r2SCAN+rVV10 gives P–Te–Se glass (9 at.% P, 25 at.% Te and 66 at.% Se) (remark: a learned potential made the glass) a mass density of 4.566 g/cc, a Young's modulus of 14.8 GPa, an average atomic coordination of 2.17, an average bond length d_avg of 2.466 Å and a formation energy per atom of 0.0824 eV per atom. r2SCAN with HSE06's shift predicts that amorphous Ge14Te36S25Se25 (remark: a learned potential made the glass; this method failed a lab check: Tauc gap, between like materials) has a calculated Tauc optical gap of 1.01 eV. r2SCAN+D3 predicts that Ge–Te glass (26 at.% Ge and 74 at.% Te) (remark: a learned potential made the glass) has a formation energy per atom of 0.0663 eV per atom. r2SCAN+rVV10 gives amorphous Ti58Si33Nb9 oxide (remark: a learned potential made the glass) a mass density of 3.299 g/cc, a Young's modulus of 82.4 GPa, an average cation coordination number of 4.86, an average bond length d_avg of 1.826 Å and a formation energy per atom of -3.11 eV per atom.